Computed values

According to r2SCAN+rVV10, AgAt2Hg in P-1 has an average Bader charge of Ag of 0.22 e, an average Bader charge of Hg of 0.22 e and an average Bader charge of At of -0.22 e.
At the r2SCAN level, Au6Ge2Mg in C2/m shows an average Bader charge of Mg of 1.64 e, an average Bader charge of Au of -0.43 e and an average Bader charge of Ge of 0.49 e.
According to r2SCAN+rVV10, K2Se2SnTe in P-1 has an average Bader charge of K of 0.82 e, an average Bader charge of Sn of 1.04 e, an average Bader charge of Te of -0.66 e and an average Bader charge of Se of -1.01 e.
At the r2SCAN level, Cu2MgPd9 in P4/mmm shows an average Bader charge of Mg of 1.62 e, an average Bader charge of Pd of -0.25 e and an average Bader charge of Cu of 0.31 e.
At the r2SCAN level, Cu4Ga2Sr in I4/mcm shows an average Bader charge of Sr of 1.34 e, an average Bader charge of Cu of -0.30 e and an average Bader charge of Ga of -0.08 e.
According to r2SCAN+rVV10, BeTeZr in Cmmm has an average Bader charge of Zr of 1.40 e and an average Bader charge of Te of -1.17 e.
At the r2SCAN level, MoRh9Ti2 in P4/mmm shows an average Bader charge of Ti of 1.56 e, an average Bader charge of Mo of 1.06 e and an average Bader charge of Rh of -0.46 e.
According to r2SCAN, AlSi3Sr2Zn4 in P-4m2 has an average Bader charge of Sr of 1.36 e, an average Bader charge of Zn of -0.24 e, an average Bader charge of Al of 0.72 e and an average Bader charge of Si of -0.83 e.
According to r2SCAN+rVV10, BrLaTe in Pnma has an average Bader charge of La of 1.84 e, an average Bader charge of Te of -1.11 e and an average Bader charge of Br of -0.73 e.
According to r2SCAN, F6Fr2Yb in P-62m has an average Bader charge of Fr of 0.94 e, an average Bader charge of Yb of 2.47 e and an average Bader charge of F of -0.73 e.
According to r2SCAN, ZrPd9Te2 in P4/mmm has an average Bader charge of Zr of 1.84 e, an average Bader charge of Pd of -0.26 e and an average Bader charge of Te of 0.23 e.
According to r2SCAN, AlCe3S6 in Cmc21 has an average Bader charge of Ce of 1.92 e, an average Bader charge of Al of 2.34 e and an average Bader charge of S of -1.35 e.
According to r2SCAN, Ba2Sr2Zn3 in R-3m has an average Bader charge of Ba of 0.93 e, an average Bader charge of Sr of 1.19 e and an average Bader charge of Zn of -1.42 e.
At the r2SCAN level, SiTbTi in P4/nmm shows an average Bader charge of Tb of 1.35 e, an average Bader charge of Ti of 0.88 e and an average Bader charge of Si of -2.23 e.
At the r2SCAN level, Pd4Zn3Zr2 in C2/m shows an average Bader charge of Zr of 1.66 e, an average Bader charge of Pd of -0.85 e and an average Bader charge of Zn of 0.03 e.
At the r2SCAN level, AgBiO5Se in C2/c shows an average Bader charge of Ag of 0.68 e, an average Bader charge of Bi of 2.06 e, an average Bader charge of Se of 2.92 e and an average Bader charge of O of -1.13 e.